Computed values

With HSE06 on r2SCAN geometries, we obtain for a Zn atom (bonded to 3 O; to 4 O without the defect; 2.66 Å from the defect) at an O vacancy (charge 0; the missing O was bonded to 1 In and 3 Zn; nearest metals Zn at 1.8 Å, In at 1.9 Å, Zn at 2.3 Å and Zn at 2.7 Å) in low-density amorphous structure of InGaZnO₄ at 5.24 grams per cubic centimetre (remark: such values missed their lab check; a learned potential made the glass) a ⁶⁷Zn NMR quadrupolar coupling parameter C_Q of 60.7 MHz.